First-principles data

* TiN(111), with a full layer of NH in the places of the next N, C atom (bonded to 2 H, C and Al; one of 3 alike) of intact adsorbed AlEt3, coverage 1.08 per nm²: r²SCAN ΔSCF on r²SCAN+rVV10 geometries (remark: not checked against measurements; an idealized termination) initial-state part of the C 1s shift (relative to C bonded to 2 H, C and Al in gaseous AlEt3, after adding the adsorbate-free surface's work function) -1.70 eV
* bare Co(0001), C atom (bonded to 3 H and C; one of 3 alike) of intact adsorbed tBuCOOH, coverage 1.19 per nm²: r²SCAN ΔSCF on r²SCAN+rVV10 geometries (remark: not checked against measurements) initial-state part of the C 1s shift (relative to C bonded to 3 H and C in gaseous tBuCOOH, a mean over 3 such atoms, after adding the adsorbate-free surface's work function) 1.39 eV
* Ru(0001) with 1 ML of H in fcc sites, C atom (in C16H41HfN4, which has no bond to the surface; bonded to 2 H, N and C; C-N 1.50 Å, C-C 1.52 Å; one of 3 alike) of reacted Hf(NEt2)4 (turned into C16H41HfN4 (with H from the slab, with no bond to the surface)), areal coverage of 0.63 per square nanometer: r²SCAN ΔSCF on r²SCAN+rVV10 geometries (remark: not checked against measurements; other products may be lower) initial-state part of the C 1s shift (relative to C bonded to 2 H, N and C in gaseous Hf(NEt2)4, a mean over 8 such atoms, after adding the adsorbate-free surface's work function) 2.52 eV
* clean β-Si₃N₄(0001) slab, C atom (bonded to 2 O, and to N of the surface) of intact adsorbed CO2, areal coverage of 0.67 per square nanometer: r²SCAN ΔSCF on r²SCAN+rVV10 geometries (remark: not checked against measurements; the surface is metastable, as it has a lower form) initial-state contribution to the C 1s core-level shift relative to C bonded to 2 O in gas-phase CO₂ 1.60 eV
* hydroxylated α-Al₂O₃ (0001) facet with bridge-bonded OH at a surface concentration of 15.3/nm², C atom (in C4H12N2Sb; bonded to 3 H and N; one of 4 alike) of the adsorbed product of the step O-H* + Sb(NMe2)3 → O-Sb(NMe2)2* + HNMe2, areal coverage of 0.73 per square nanometer: r²SCAN ΔSCF on r²SCAN+rVV10 geometries (remark: not checked against measurements; the product may have lower forms) initial-state part of the C 1s shift (relative to C bonded to 3 H and N in gaseous Sb(NMe2)3) -0.01 eV
* bare Pt(111), C atom (in CH3In; bonded to 3 H and In) of reacted InMe3 (split into CH3In (on Pt) and 2 × CH3 (on Pt)), coverage 0.94 per nm²: r²SCAN ΔSCF on r²SCAN+rVV10 geometries (remark: not checked against measurements; other products may be lower) initial-state part of the C 1s shift (relative to C bonded to 3 H and In in gaseous InMe3, after adding the adsorbate-free surface's work function) 2.12 eV
* p(2×2) asymmetric-dimer phase of clean Si₀.₅Ge₀.₅(100), C atom (bonded to O, and to Si of the surface) of intact adsorbed CO, areal coverage of 0.82 per square nanometer: r²SCAN ΔSCF on r²SCAN+rVV10 geometries (remark: not checked against measurements; one random arrangement of the alloy) C 1s binding-energy shift excluding final-state relaxation, relative to C bound to O in gaseous CO 1.48 eV
* monoclinic zirconium dioxide [#14], substitutional C impurity at the O site adjacent to a substitutional N impurity at the O site (CO–NO), charge +3, on the O site with 3 Zr at 2.05 to 2.16 Å, atom: C with 1 N at 1.18 Å and 2 Zr at 2.45 to 2.49 Å, part of the defect: r²SCAN ΔSCF (remark: such values missed their lab check) C 1s initial-state CLS vs. C_i (q = +4) -4.62 eV